Computed values

Calculations on Ir8V3NbSc4Sb8 in No. 5 with r2SCAN meta-GGA yield a magnetic moment of 0.0 μB per atom.
With r2SCAN meta-GGA, we obtain for the (211) surface of CoMnSi4 in No. 64 (spin polarisation off) a surface energy of 2.1 J/m2.
Calculations on AlLaSr2O5 in No. 14 (temperature: 300) with r2SCAN meta-GGA yield a lattice thermal conductivity along the most conductive direction at room temperature (BTE, r2SCAN) of 2.31 W/m-K, a directionally averaged lattice thermal conductivity κ_l at room temperature for a monoisotopic composition (Peierls–Boltzmann equation, r2SCAN) of 2.00 W/m-K, a four-phonon contribution to the total scattering rate of heat-carrying phonons at room temperature (BTE, r2SCAN) of 9.6 %, a Λ at κ_cum/κ_L = 0.5 (r2SCAN phonon BTE, 300 K) of 18.0 nm, a lattice thermal conductivity along the a axis at room temperature from the Boltzmann transport equation with r2SCAN of 1.79 W/m-K and a κ_lat,b (300 K, BTE, r2SCAN) of 1.91 W/m-K.
With r2SCAN meta-GGA, we obtain for Cd7Ag4La in No. 88 a density ρ of 8.81 g/cc, an E_compound − E_competing phases of 21 meV/atom, an E_coh per atom of 2.08 eV per atom and a N(E_F) of 0.47 per eV per atom.
With r2SCAN meta-GGA, we obtain for w-BN a hydrostatic piezoelectric coefficient d_h of 0.2 pC/N, a minimum principal strain per unit electric field along the polar axis of -0.5 pC/N, a highest piezoelectric charge constant in shear of 1.5 pC/N and a max. thickness-shear k² of 1.5 %.
With r2SCAN meta-GGA, we obtain for the (10-10) surface of Os3Tc2C in No. 164 a surface energy of 3.5 J/m2.
Calculations on CuKS in No. 62 with r2SCAN+rVV10 yield a ΔE_f of -0.8 eV per atom.
When CdSe (hexagonal, point group 6mm, P63mc) is measured, the thermal conductivity is 6.9 W/(m K) (single crystal, along c, 293 K). With DFT (PBEsol), we obtain for zinc-blende CdSe in No. 216 (temperature: 300) a κ_lat,c (300 K, BTE, PBEsol) of 8.59 W/m-K.
With r2SCAN meta-GGA, we obtain for Ca4ZnSi7 in Fmm2 a calculated E_gap of 0.0 eV.
With r2SCAN+rVV10, we obtain for TaLiO2 in No. 166 a K_0 of 176 GPa.
Calculations on In4CaSrSb2As2 in No. 164 with HSE06+D3 yield a magnetic moment of 0.0 μB per atom.
Calculations on the (210) surface of Zn3Ag in No. 115 with r2SCAN meta-GGA yield a surface energy of 1.0 J/m2.
With r2SCAN meta-GGA, we obtain for Sn5Ti2Hf9O32 in No. 3 (remark: without LO-TO splitting) a highest-frequency Γ mode without LO–TO splitting of 779 cm⁻¹.
With r2SCANh, we obtain for W3Lu2O12 in No. 15 a calculated E_gap of 5.0 eV.
Calculations on the (10-10) surface of Sn4Cu2Fe6Ho3 in No. 186 with DFT (PBEsol) yield a work function Φ of 3.2 eV.
Calculations on the (11-21) surface of InNiSc in No. 189 (spin polarisation off) with DFT-LDA yield a surface energy of 1.5 J/m2.